Computed values

The (210) surface of beta-SeO2 in Pmc21 was studied in r2SCAN+rVV10 (remark: perhaps lowered by a distortion), where its surface energy per unit area equals 0.42 J m⁻².
Within r2SCAN+rVV10, the RhIrSe3 (01-12) surface in No. 161 is found to have a surface energy per unit area of 0.95 J m⁻².
the Zr6RuOs2 (1 0 9) surface in No. 139 was studied in r²SCAN, where its surface energy per unit area equals 1.83 J m⁻².
the Ge3As4 (1 0 0) surface in No. 121 was studied in r²SCAN, where its surface energy per unit area equals 0.59 J m⁻².
the CsRbHf6O13 (0 1 0) surface in No. 8 was studied in r²SCAN, where its surface energy per unit area equals 0.94 J m⁻².
Within r²SCAN, the Na2PdSn (1 1 1) surface in No. 216 is found to have a surface energy per unit area of 0.32 J m⁻².
Within r²SCAN, the Fe2Pd (1 1 1) surface in No. 227 is found to have a surface energy per unit area of 2.07 J m⁻².
Within r²SCAN, the (041) surface of Sn5TeS4 in Cmc21 (remark: may be polar) is found to have a surface energy per unit area of 0.16 J m⁻².
Within r²SCAN, the Ba2Mn3GaAs4 (0 1 0) surface in No. 21 is found to have a surface energy per unit area of 0.59 J m⁻².
Within r²SCAN, the (11-20) surface of CoGa in R-3m is found to have a surface energy per unit area of 1.60 J m⁻².
Within r²SCAN, the Ta3Re (1 1 4) surface in No. 71 is found to have a surface energy per unit area of 3.29 J m⁻².
the Ag2InAlTe4 (1 1 0) surface in No. 7 was studied in r²SCAN (remark: may be polar), where its surface energy per unit area equals 0.31 J m⁻².
Within r²SCAN, a (1 1 0)-oriented surface of Cs3(P2O2F10)(PF6) in No. 2 is found to have a surface energy per unit area of 0.10 J m⁻².
the RuI3 (0 2 1) surface in No. 59 was studied in r2SCAN+rVV10, where its surface energy per unit area equals 0.17 J m⁻².
the Mg2InSbN4 (1 0 2) surface in No. 121 was studied in r²SCAN, where its surface energy per unit area equals 1.82 J m⁻².
Within r²SCAN, the Zr2CoNiGeSb (01-15) surface in No. 160 (NM calculation) (remark: may be polar) is found to have a surface energy per unit area of 2.01 J m⁻².
Within r²SCAN, the Re3Ni (30-31) surface in No. 194 (NM calculation) is found to have a surface energy per unit area of 3.46 J m⁻².
Within r²SCAN, the Li3MgHf12N16 (1 1 0) surface in No. 12 is found to have a surface energy per unit area of 1.77 J m⁻².
Within r²SCAN, the BeTe (3 0 1) surface in No. 136 is found to have a surface energy per unit area of 0.34 J m⁻².
the Bi8TiF6 (0 1 -1) surface in No. 1 was studied in r²SCAN (remark: perhaps lowered by a distortion), where its surface energy per unit area equals 0.12 J m⁻².
Within r²SCAN, the ZnSi2PN5 (1 0 0) surface in No. 4 is found to have a surface energy per unit area of 1.42 J m⁻².
the wurtzite-derived Mg2SbN3 (1 0 0) surface was studied in r²SCAN, where its surface energy per unit area equals 1.41 J m⁻².
Within r2SCAN+rVV10, the (001) surface of Sr14Ge11N6 in Pmmn is found to have a surface energy per unit area of 0.83 J m⁻².
Within r²SCAN, the (2-1-13) surface of ZrNb8 in R-3 is found to have a surface energy per unit area of 2.09 J m⁻².
Within GGA-PBEsol, the wurtzite FeN (11-20) surface (NM calculation) is found to have a surface energy per unit area of 1.64 J m⁻².
the TlS (1 1 1) surface in No. 225 was studied in r²SCAN, where its surface energy per unit area equals 0.15 J m⁻².
the AgCoPtO4 (0 1 1) surface in No. 74 (NM calculation) was studied in r²SCAN, where its surface energy per unit area equals 1.50 J m⁻².
Within r²SCAN, the ZnSb2 (1 1 1) surface in No. 92 is found to have a surface energy per unit area of 0.45 J m⁻².
The (011) surface of SbTe4 in P21/m was studied in r2SCAN+rVV10 (remark: perhaps lowered by a distortion), where its surface energy per unit area equals 0.31 J m⁻².
the La4InO3 (10-15) surface in No. 194 was studied in r²SCAN, where its surface energy per unit area equals 0.86 J m⁻².
Within r2SCAN+U, the Ba2Sr2HgMn2O9 (10-11) surface in No. 150 is found to have a surface energy per unit area of 0.83 J m⁻².
Within r2SCAN+rVV10, the ordered FeSe1.5S0.5 (1 1 0) surface in No. 6 (NM calculation) is found to have a surface energy per unit area of 1.06 J m⁻².